Simulation summary

La3YFe4O12 [Pm]; r2SCAN+U; net moment 0.00 μB/atom
triclinic CsHSO4 (cesium bisulfate) [P1]; DFT (PBEsol); net moment 0.00 μB/atom
trigonal Co9O [P-3m1]; DFT (PBE); volume 11.1 Å³/atom
tetragonal NaCaOs4P4 [P4/mmm]; r2SCAN+rVV10; energy of formation -0.55 eV/atom
tetragonal RbAgCdSe2 [I-4m2]; HSE06 hybrid DFT; calculated least direct gap 1.63 eV
rhombohedral LuScAs2 [R-3m]; r2SCAN meta-GGA; volume 21.7 Å³/atom
Ruddlesden–Popper Sr3Zr2O7 [Cmc21]; HSE06 hybrid DFT; calculated least direct gap 5.37 eV
cubic Ni7Ga [Fm-3m]; DFT (PBE); largest atomic moment 0.62 μB; magnetisation 0.42 T; size of the spin polarisation at Fermi level 67 %; lead of parallel spins over the best other order 15 meV per magnetic atom
orthorhombic CeScPaO6 [Imm2], spin-unpolarized; r2SCAN meta-GGA; shear modulus 77 GPa; Young's modulus 206 GPa
NaAlPo2 [I4/mcm]; HSEsol; volume 30.4 Å³/atom
rhombohedral chromium(III) iodide; r2SCAN+rVV10; net moment 0.75 μB/atom; vs expt.: saturation moment per atom 0.775 μB (BiI3 type)
orthorhombic HfI2 [Pmn21]; HSE06 hybrid DFT; calculated band gap 1.03 eV
rhombohedral Ba6Ni5O15 [R32]; r2SCAN meta-GGA (remark: the magnetic order is undecided); net moment 0.00 μB/atom
tetragonal NaRh2As2 [I4/mmm]; r2SCAN+rVV10; shear modulus 18 GPa; Young's modulus 48 GPa
tetragonal EuBeSiO4 [I-4]; r2SCAN+rVV10; energy of formation -3.18 eV/atom
NaLiPdH4 [Pmmm]; HSE06 hybrid DFT; calculated least direct gap 1.55 eV; density 2.94 g/cm³; energy above competing phases 19 meV/atom
Cr4O5(OH)3 [Pm]; r2SCAN+U; largest atomic moment 2.41 μB; lead of parallel spins over the best other order 7 meV per magnetic atom
CaCl2 [P42/nmc]; r2SCAN+rVV10; density 2.49 g/cm³; energy above competing phases 41 meV/atom; cohesive energy 4.38 eV/atom; vs expt.: CaCl2 (Pnnm): density 2.1 g/cm³ (298 K), cohesive energy 1217.4 kJ/mol (298 K, enthalpy of atomisation at 298.15 K)
monoclinic Cd2InTaO6 [P21/c]; an optimally tuned hybrid with spin-orbit coupling; calculated band gap 4.18 eV
LuAsO3 [Pnma]; r2SCAN+rVV10; density 7.60 g/cm³; energy above competing phases 70 meV/atom; cohesive energy 5.85 eV/atom
La2O2I [P4/nmm], compare: mixture; DFT-LDA; volume in LDA 24.78 Å³ per atom; formation energy in LDA -2.995 eV per atom
tetragonal LuRu2Ge2 [I4/mmm]; r2SCAN meta-GGA; net moment 0.00 μB/atom
orthorhombic Ag2PbGeSe4 [I222]; r2SCAN+rVV10; volume 24.8 Å³/atom
cubic Cs2CeBr6 [Fm-3m]; r2SCAN meta-GGA; energy of formation -2.00 eV/atom